Si(100)-(2×1):H with one H bonded to each Si of every dimer, band of the bend of SiH bonded to three Si (6 modes per cell) at the reacting site before the step Si-H* + Hf(NEtMe)4 → Si-Hf(NEtMe)3* + HNEtMe, in-plane cell area of 1.2 nm² | rev-vdW-DF2 | intensity-weighted average harmonic wavenumber 591 cm^-1